{"compound": "Ba₂CePuO₆", "space_group": "Fm3̄m, no. 225", "method": "HSE06 hybrid DFT", "hole eff. mass (directional harmonic avg.) [m_e]": 2.244, "max. atomic spin moment ms [μB]": 4.099}
{"compound": "C3H6MoN2O6", "space_group": "P21/m", "system": "at 4.5 GPa", "method": "r2SCAN meta-GGA", "remark": "doubtful", "hole eff. mass (directional harmonic avg.) [m_e]": 2.621}